Calculated properties

compound, system, method, remark, result
bare Cu(111), "tetrakis(dimethylamido)hafnium adsorbed on a full inhibitor layer of hexafluoroacetylacetone (enol) (bound by Hhfac → C5HO2F6* + ½ H2; 2.7 per nm²), 1.48 nm² cell", transition-state theory on r2SCAN+rVV10, not checked against measurements; with estimated vibrations, "lg(k_des/s⁻¹), molecular desorption, T = 150 °C 12.8"
"a 4-atom Cu cluster on TiN(111), with a full layer of F in the places of the next N", "lowest form found, unreacted with the surface", RPBE, the same calculation in r2SCAN+rVV10 missed its lab check; an idealized termination, "average adatom–adatom binding energy per atom of the cluster, isolated-adatom reference (positive = attractive) 1.41 eV; adatom detachment energy (one atom, final state an isolated adatom) 2.05 eV; formation energy per metal atom (reference: bulk metal) 1.62 eV; per-atom atomization energy of the supported cluster, to free atoms and the bare surface 1.42 eV; splitting energy into 2-atom + 2-atom adsorbed clusters 1.51 eV"
B19 MoRh, r2SCAN-optimized geometry with lattice parameters b < a < c, r2SCAN + SOC + Boltzmann transport with a constant mean free path, the same calculation in r2SCAN missed its lab check; the lattice has imaginary phonons at 295 K in one or more functionals, Hall carrier concentration n_H at 295 K (from the magnitude of the mean R_H) 4.28 ×10²² cm⁻³; μ_H(295 K) per nm of mean free path 2.25 cm²/(V s)
a-SiO2 (4.1 OH/nm²), "C atom (in a molecule with no bond to the surface; bonded to O and Co; one of 2 alike) of intact adsorbed CoCp(CO)2, adsorbed at an areal density of 0.69/nm²", r2SCAN ΔSCF on r2SCAN+rVV10 geometries, "its lab check passed, but had no case like this; one small patch, and a learned potential made the glass; the surface is metastable, as it has a lower form", "C 1s binding energy (referenced to the vacuum level of the adsorbate-free surface, calibrated to one measured line) 292.55 eV"